formula & space group & case & method & remark & ²⁷Al quadrupolar coupling constant [MHz] & net spin within the atom's Voronoi cell [electrons] \\
\hline
corundum (aluminium oxide) & - & $\mathrm{C_{Al}}$-$\mathrm{H_{i}}$ complex, charge +1, spin 1/2, about C1 symmetry, nucleus: Al with 6 O at 1.82 to 2.22 Å, 3.23 Å from the atom with the most spin & r²SCAN on HSE06 geometries & this charge is never the stable one & 5.32 & 0.006 \\
wurtzite AlN & P63mc & interstitial N, charge +2, spin 1/2, about C1 symmetry, nucleus: Al with 4 N at 1.86 to 1.90 Å, 4.46 Å from the atom with the most spin & PBEsol on HSE06 geometries & - & -4.05 & 0.004 \\